DFT results

Within PET-MAD-S 1.6 (machine-learned potential), rhombohedral PbZnSe<sub>2</sub> (No. 166) (remark: without LO-TO splitting) is found to have a highest phonon wavenumber at q = 0 (without LO–TO splitting) of 172 1/cm.
orthorhombic ZrSnO<sub>4</sub> (No. 65) was studied in DFT-PBEsol (remark: without LO-TO splitting), where its highest phonon wavenumber at q = 0 (without LO–TO splitting) equals 745 1/cm.
tetragonal BaPbZr<sub>2</sub>O<sub>6</sub> (No. 99) was studied in MACE-MPA-0 (machine-learned potential) (remark: without LO-TO splitting), where its highest phonon wavenumber at q = 0 (without LO–TO splitting) equals 723 1/cm.
monoclinic Be<sub>3</sub>MgO<sub>4</sub> (No. 6) was studied in DFT (LDA) (remark: without LO-TO splitting), where its highest phonon wavenumber at q = 0 (without LO–TO splitting) equals 934 1/cm.
Cd3SSeTe (P3m1) (+3% biaxial strain in the (0001) plane) was studied in PET-OMat-S (machine-learned potential) (remark: without LO-TO splitting), where its highest phonon wavenumber at q = 0 (without LO–TO splitting) equals 248 1/cm.
trigonal MgMnTe<sub>2</sub> (No. 156) was studied in PET-OMat-S+D3(BJ) (machine-learned potential) (remark: not the ground state; without LO-TO splitting), where its highest phonon wavenumber at q = 0 (without LO–TO splitting) equals 253 1/cm.
tetragonal Sr<sub>2</sub>LaNbO<sub>6</sub> (No. 123) was studied in DFT-PBE (remark: without LO-TO splitting), where its highest phonon wavenumber at q = 0 (without LO–TO splitting) equals 771 1/cm.
A nanosheet of indium(II) sulfide (InS) was studied in DFT-r2SCAN (remark: without LO-TO splitting), where its highest phonon wavenumber at q = 0 (without LO–TO splitting) equals 293 1/cm.